- ScPt6In (#123), Al_In center, 1 of 4 replaced: PBEsol density of states within about 0.4 eV of the Fermi level 0.587 states/eV per atom
- Sc2SnO2 (#139): WC density of states within about 0.4 eV of the Fermi level 0.168 states/eV per atom
- YScSe2 (#123), Se_Sc^0 center, 32-atom supercell: HLE17 density of states within about 0.4 eV of the Fermi level 0.663 states/eV per atom
- Pt4Pd5Ge4 (I4/m): HISS density of states within about 0.4 eV of the Fermi level 0.225 states/eV per atom
- Pd2SnTe3Se3 (#8), H_i^0 center, 27-atom supercell: HSE06 density of states within about 0.4 eV of the Fermi level 0.350 states/eV per atom
- TiTa2Mo6 (#162): TM density of states within about 0.4 eV of the Fermi level 0.710 states/eV per atom
- La4Si3 (#220): r²SCAN (remark: doubtful: the average over energy may be far from the value at the Fermi level itself, and can even change the other way) density of states within about 0.4 eV of the Fermi level 0.419 states/eV per atom
- Zr3Ru4Ga (#166): r2SCAN-L density of states within about 0.4 eV of the Fermi level 0.402 states/eV per atom
- Ir3Te2 (#155): HSE06 density of states within about 0.4 eV of the Fermi level 0.502 states/eV per atom
- Mg2Hf2Pt3 (R3m), Ag substituting for Mg (13-fold site), 1 in 8: HSE06 (remark: doubtful) density of states within about 0.4 eV of the Fermi level 0.307 states/eV per atom
- YFePdSi2 (#119), Fe_i^0 center, 25-atom supercell: HSEsol density of states within about 0.4 eV of the Fermi level 0.284 states/eV per atom
- CrFe4Rh (#216), Cr_Fe^0 center, 24-atom supercell: PBEsol (remark: doubtful) density of states within about 0.4 eV of the Fermi level 0.980 states/eV per atom, spin polarisation near the Fermi level 10.20 %, net spin moment of the cell 19.31 μB, largest spin moment on one atom 2.124 μB